AgAsSe2 (space group R-3m) (on the r2SCAN structure) was studied in G0W0 and the Wannier-Mott model, for the lowest exciton, which may be dark or indirect (remark: estimated for the indirect exciton, with the direct one at 1.10 eV, and with the binding by the Wannier–Mott model), where its calculated opt. band gap equals 0.37 eV. Measurements on AgAsSe2 (rocksalt (B1), Fm-3m) find a band gap of 0.9 eV. Within r2SCAN+rVV10 with independent particles and G0W0's gap, where absorption reaches 1 per μm, chalcopyrite silver indium telluride (on the r2SCAN+rVV10 structure) is found to have a calculated opt. band gap of 1.21 eV. Experimentally, it has a band gap of 0.95 eV (chalcopyrite, thermal gap at 0 K). Within G0W0 and the Wannier-Mott model, for the lowest exciton, which may be dark or indirect, chalcopyrite CuGaTe2 (space group I-42d) (on the r2SCAN+rVV10 structure) (remark: with the binding by the Wannier–Mott model) is found to have a calculated opt. band gap of 1.40 eV. Experiment gives it a band gap of 1.23 eV (chalcopyrite). BaV2O6·H2O (space group P212121) (on the r2SCAN structure) was studied in G0W0 and the Bethe-Salpeter equation, for the lowest exciton, which may be dark or indirect, where its calculated opt. band gap equals 3.45 eV. rutile titanium dioxide (on the r2SCAN structure) was studied in r2SCAN with independent particles and G0W0's gap, where absorption reaches 1 per μm, where its calculated opt. band gap equals 3.71 eV. In the lab, it shows a band gap of 3.06 eV (rutile, 298 K). Within r2SCAN with independent particles and G0W0's gap, where absorption reaches 1 per μm, chalcopyrite AgGaS2 (space group I-42d) (on the r2SCAN structure) is found to have a calculated opt. band gap of 2.69 eV. Experimentally, it has a band gap of 2.75 eV (298 K).